* α-cristobalite SiO2(101) terminated by 4.9 non-geminal single silanol groups per nm², reaction O-Ni(C5H5)* + HCOOH → O-Ni(O2CH)* + CpH (co-reactant's ligand exchange; following O-H* + NiCp2 → O-Ni(C5H5)* + CpH; the grafted Ni is bonded to one O of the surface), lateral cell area of 1.63 nm²: HSE06-D3(BJ)//r2SCAN+rVV10 (remark: not checked against measurements) E_ads of the unreacted molecule (negative = bound) -0.83 eV, net reaction energy including product desorption, from separated reactants to separated products 0.69 eV, reaction energy from separated reactants to separated products, best site found 0.03 eV, reaction energy ΔE, separated reactants → adsorbed products (before desorption) -0.12 eV, desorption energy E_des (gaseous product) 0.81 eV
* Ge(111), with one H on each top Ge atom, etch step (*Ge)GeF3 + H2O(g) → *GeH + GeF3(OH)(g) (H2O breaking the last Ge-Ge back bond; once the site has reacted with 2 HF), 1.25 nm² cell: rev-vdW-DF2//r2SCAN+rVV10 (remark: not checked against measurements) adsorption energy ΔE_ads of the unreacted species (more negative = more strongly bound) -0.30 eV
* hydroxylated bixbyite Y2O3(111) surface with a bridging OH density of 3.1 nm⁻², reaction O-Y(MeCp)2* + H2O → O-Y(MeCp)(OH)* + MeCpH (co-reactant's ligand exchange; following O-H* + Y(MeCp)3 → O-Y(MeCp)2* + MeCpH; the grafted Y is bonded to one O and one OH of the surface), lateral cell area of 1.94 nm²: rev-vdW-DF2//r2SCAN+rVV10 (remark: not checked against measurements) E_ads of the unreacted molecule (negative = bound) -0.96 eV, net reaction energy including product desorption, from separated reactants to separated products 0.21 eV, reaction energy from separated reactants to separated products, best site found -0.55 eV, reaction energy ΔE, separated reactants → adsorbed products (before desorption) -0.25 eV, desorption energy E_des (gaseous product) 0.46 eV
* Si(110) surface with each topmost Si atom bonded to one H atom, etch step (*Si)(*SiH)2SiF + H2O2(g) → (*Si)(*SiH)SiF(OH) + *SiH(OH) (H2O2 breaking the Si-Si chain bond), 1.25 nm² slab model: r2SCAN+rVV10 (remark: not checked against measurements) adsorption energy ΔE_ads of the unreacted species (more negative = more strongly bound) -0.31 eV, ΔE_rxn from isolated reactants to product -4.27 eV
* bare m-HfO2(-111) surface, ligand transfer O* + SOF2 → O-SOF* + F*, which hands F to a top Hf atom (originally bonded to 6 O), A = 1.31 nm² per surface cell: r2SCAN+rVV10 (remark: not checked against measurements) adsorption energy E_ads prior to reaction, with negative values for exothermic adsorption -1.14 eV, reaction energy referenced to the separated reactants -2.72 eV
* clean AlAs(001)-c(4×4)β, reaction AsH3(g) → AsH2* + H* (dissociative adsorption) at the two atoms of one dimer (bare As and bare As), the dimer is the middle one of its block, 1.28 nm² cell: HSE06-D3(BJ)//r2SCAN+rVV10 (remark: not checked against measurements) binding energy of the reactant to the surface (negative if bound) -0.43 eV
* clean a-Al2O3, ligand transfer O* + BBr3 → O-BBr2* + Br*, which hands Br to a top Al atom (originally bonded to 3 O), A = 1.11 nm² per surface cell: HSE06-D3(BJ)//r2SCAN+rVV10 (remark: not checked against measurements; one patch of a glass that a learned potential made) adsorption energy E_ads prior to reaction, with negative values for exothermic adsorption -2.50 eV, reaction energy referenced to the separated reactants -3.21 eV
* α-AlF3(11-20), ligand transfer F* + AlCl(CH3)2 → CH3* + AlFCl(CH3), which hands CH3 to a top Al atom (originally bonded to 5 F), 1.39 nm² cell: RPBE//r2SCAN+rVV10 (remark: not checked against measurements) adsorption energy E_ads prior to reaction, with negative values for exothermic adsorption -0.94 eV, reaction energy ΔE = E(separated products) − E(separated reactants) -0.05 eV, reaction energy before product desorption, relative to the separated reactants -1.02 eV, desorption energy of the product molecule 0.97 eV